Calculations on Ca2Cs4STe3 in Cm with r2SCAN meta-GGA yield a lattice constant a of 16.75 Å, a unit cell dimension b of 7.591 Å, a c lattice constant of 8.302 Å, a ρ of 3.594 g cm⁻³, a mean nearest-neighbour distance of 3.191 Å and a β (conventional cell) of 116.0 deg. With HSE06 hybrid DFT, we obtain for CaHfNa2Te4 in P2/m a lattice constant a of 7.613 Å, a unit cell dimension b of 4.302 Å, a c lattice constant of 7.861 Å, a ρ of 5.249 g cm⁻³, a mean nearest-neighbour distance of 3.021 Å and a β (conventional cell) of 107.8 deg.